DFT results

DFT-r2SCAN gives ordinary oxygen site in the vicinity of the interface of amorphous Al2O3 on amorphous In3GaZn2O8 (2.3 Å into the amorphous In3GaZn2O8 from interface 1, total charge +1, reaction: O-H → H on another O, sought towards the channel's middle) (remark: one path at one site in one model; not checked against measurements) an Ea,rev of 0.99 eV. DFT-r2SCAN predicts that an O vacancy near the interface of amorphous Al2O3 on amorphous InGa3Zn2O8 (0.4 Å into the amorphous Al2O3 from interface 2, total charge +2, reaction: H in the O vacancy + H on a nearby anion → the vacancy + H2) (remark: one path at one site in one model; the H2 is bound to the site; an end point may not be fully relaxed; a doubtful saddle; no saddle lies above both ends; more than one step, with one saddle converged; not checked against measurements) has an Ea,rev of 0.00 eV. r²SCAN+rVV10 predicts that an As dangling bond with one As, one Ga and one In back-bond near the Al2O3/As-terminated In0.5Ga0.5As(001) interface (1.3 Å into the In0.5Ga0.5As from interface 1, the upper As-terminated (001) face of In0.5Ga0.5As against Al2O3, total charge 0, reaction: As• + H2O → As-OH + H) (remark: one path at one site in one model; the released atom ends up bonded, not free; an end point may not be fully relaxed; more than one step, with one saddle converged; not checked against measurements) has an Ea,rev of 0.33 eV. DFT-r2SCAN predicts that a regular C-C bond near the interface of SiO2 on the polar faces of 4H-SiC (model 4) (1.1 Å into the 4H-SiC from interface 1, the Si face, (0001), of 4H-SiC against SiO2, total charge 0, reaction: C-C + HCl → C-Cl + H-C) (remark: one path at one site in one model; the end is hardly a minimum; not checked against measurements) has an Ea,rev of 0.01 eV and a total-energy change from initial to final state of 4.36 eV. LC-ωPBE gives a Si dangling bond (backed by two Ge and one O) near the interface of HfO2/SiO2 on Si0.75Ge0.25(001) strained to Si (0.4 Å into the Si0.75Ge0.25 from interface 4, the lower (001) face of Si0.75Ge0.25 against SiO2, total charge 0, reaction: Si• + NH3 → Si-NH2 + H) (remark: one path at one site in one model; the bonds that change differ from those named; the end was held apart, and is no minimum; the released atom ends up bonded, not free; a doubtful saddle; no saddle lies above both ends; not checked against measurements) an Ea,rev of 0.00 eV. DFT-HSE06 predicts that an unsaturated bond on a Ga atom bonded to three N atoms, close to the interface of Al2O3 on Al0.25Ga0.75N(0001) (0.9 Å into the Al0.25Ga0.75N from interface 1, the Ga face, (0001), of Al0.25Ga0.75N against Al2O3, total charge 0, reaction: Ga• + H2 → Ga-H + H) (remark: one path at one site in one model; the end was held apart, and is no minimum; not checked against measurements) has an Ea,rev of 0.08 eV and a total-energy change from initial to final state of 0.59 eV. HISS gives a regular Zn-O bond near the interface of amorphous Al2O3 on amorphous InGaZn4O7 (0.2 Å into the amorphous Al2O3 from interface 1, total charge 0, reaction: among the atoms of Zn-O + HF, a step that breaks Zn-O, O-H, O-Al, Al-O, Al-O, Al-O, Al-O and F-H and forms Ga-O, O-Al, O-Al, O-Al, Al-O, Al-F, Al-O, Al-O, Al-O, Al-F, Al-O and O-H) (remark: one path at one site in one model; a more direct path may be much lower; an end point may not be fully relaxed; may include a change elsewhere in the stack; more than one step, with one saddle converged; the products have a lower arrangement; not checked against measurements) an Ea,rev of 0.98 eV. rev-vdW-DF2//r²SCAN+rVV10 gives the reaction O-H* + HfCl4 → O-HfCl3* + HCl (first ligand exchange) on hydroxylated α-Al2O3 substrate, (0001) face, bridging OH site density 15.3 nm⁻² (1.37 nm² supercell) (remark: r2SCAN+rVV10 missed its lab check on barriers; other bonds change too) a reverse barrier from the adsorbed products of 0.88 eV.